Calculated properties

- BaRhPt in Imma: r2SCAN meta-GGA R at λ = 450 nm 45 %, R at λ = 550 nm 53 %, R at λ = 633 nm 59 %, R at λ = 650 nm 60 %